First-principles data

Sr<sub>2</sub>Rh<sub>4</sub>Sn<sub>3</sub>Sb (space group P-4m2, no. 115), neutral Sn-site vacancy (4-fold site), relative to the pure elements, supercell of 30 atoms
functional: rev-vdW-DF2
remark: doubtful: it includes the strain energy of another functional's geometry
defect formation energy: 1.9 eV

In<sub>2</sub>Ga<sub>2</sub>Al<sub>3</sub>P<sub>7</sub> (space group P1, no. 1), neutral antisite In on the Ga sublattice (site 2 of 2), relative to the pure elements, supercell of 28 atoms
functional: TM
remark: doubtful: it includes the strain energy of another functional's geometry
defect formation energy: 0.4 eV